First-principles data

Q: What does DFT (r2SCAN) give for Li2Al (space group Cmcm)?
A: The volumetric mass density is 1.35 g/cm³, the ΔE vs. competing phases is 24 meV/atom, the E_coh is 2.39 eV per atom and the density of states at the Fermi level is 0.27 per eV per atom.

Task: estimate the r²SCAN+rVV10 result for Tl₄TiS₄ (space group P2₁/c).
Answer: V/N 27.8 Å3/atom